Formula  Space group  Case  Method  Remark  Result
isolated system of one neutral zinc atom and one neutral selenium atom  -  most stable electronic state found, plus sign indicates excess positive charge on the Se side  scalar-relativistic r2SCAN  -  dipole moment (2 Å apart) -4.41 D; dipole moment (2.2 Å apart) -4.79 D
BF3 adsorbed on Si(100)-(2×1), with one Cl on each dimer atom  -  coverage 0.85 per nm², intact  ωB97M-V//r2SCAN+rVV10  not checked against measurements  adsorption energy (negative if bound) -0.17 eV
interstitial Cl in amorphous In-Zn oxide (In:Zn = 1:2)  -  at a site where it rests at charge -1 as a chloride ion, with Cl bonded to Zn at 2.26 Å, Zn at 2.58 Å, Fermi level at the conduction band minimum, against ½Cl2  HISS  a learned potential made the glass; not checked against measurements; one site in one model; includes a lasting rearrangement of the glass  formation energy (charge -1) -1.41 eV
monoclinic HfO2  P21/c  N on O's site, on the O site with 3 Hf neighbours at a mean 2.08 Å, net spin 0 μB at charge +3 and 1 μB at charge +2, in a metastable form at charge +2  HSE06 hybrid DFT  one charge is never the lowest (negative U); a lower electronic state was found; the host also self-traps holes; such energies were too low in their lab check  vertical photoionization energy (hole release from charge +3) 5.39 eV
the gas-phase reaction CH2CHCHCCCH2 → CH2CHCCCCH2 + H  -  -  RPBE//PBE0-D3(BJ)  -  reaction enthalpy at 298 K 337.4 kJ/mol
gas-phase reaction GeH3Ph → GeH2 + C6H6  -  -  transition-state theory on r2SCAN-D4//PBE0-D3(BJ)  not checked against measurements  log10 of the high-pressure rate constant in s⁻¹ (200 °C) -10.8; log10 of the high-pressure rate constant in s⁻¹ (300 °C) -6.6; log10 of the high-pressure rate constant in s⁻¹ (400 °C) -3.6
surface reaction SiClN(CH$_{3}$)$_{2}$* → N(CH$_{3}$)$_{2}$* + SiCl* on the Si termination of TiSi(210) indexed with b < c < a  -  -  RPBE//rev-vdW-DF2  not checked against measurements  reaction energy (each species adsorbed separately) 0.68 eV
decomposition of surface-bound HCOOH to surface-bound HCOO and H on Rh(111) with 4.0 coadsorbed C atoms per nm²  -  A = 1.01 nm²  harmonic transition-state theory on r2SCAN+rVV10//rev-vdW-DF2  the same calculation in rev-vdW-DF2 missed its lab check on clean surfaces' barriers; any barrier to entering the layer is left out; the slab's lower magnetic state isn't used  log10 of the reaction probability per collision from the gas (300 °C, if the layer doesn't block it) -0.3
removal of one fluorine atom from an isolated XeF$_{4}$ molecule to leave XeF$_{3}$  -  -  r2SCAN-D4//ωB97X-D3(BJ)  not checked against measurements  bond dissociation energy at 0 K 2.41 eV
a-Ta$_{2}$O$_{5}$ (4.7 OH/nm²)  -  reaction BuPO3H2 → PC4H10O3* + H* (BuPO3H2 = butylphosphonic acid), A = 1.27 nm², P = 10 Pa  transition-state theory on rev-vdW-DF2//r2SCAN+rVV10  this method missed its lab check on sticking probabilities; a higher saddle may lie on the way; no saddle was found; one patch of a glass that a learned potential made; the slab has a lower form  log10 of the forward rate per site in s⁻¹, ignoring the reverse reaction (250 °C) 4.3
Al-terminated Al$_{3}$Ta(110) surface with adsorbed Al(CH$_{3}$CH(CH$_{2}$)CH$_{3}$)F  -  -  optB88-vdW//rev-vdW-DF2  the same calculation in rev-vdW-DF2 missed its lab check  formation energy (against Al(s), CH4(g), HF(g) and H2(g)) -0.17 eV
Mo-site Mn in the (112)[1$\bar{1}$0] symmetric tilt GB of MoSi$_{2}$ (C11b)  -  boundary loaded with 4.89 solute atoms per nm²  PBEsol + Landauer transport  the same calculation in r2SCAN missed its lab check on pure metals' clean boundaries; the functionals differ widely on the added resistance; what a magnetic solute adds depends strongly on the functional; the functionals differ on the solute's moment; may not be converged; sensitive to the cell, as the crystal has few channels; its magnetic state is unsure  specific resistance of one spin channel alone (spin up) 57.4 fΩ m²; specific resistance of one spin channel alone (spin down) 50.6 fΩ m²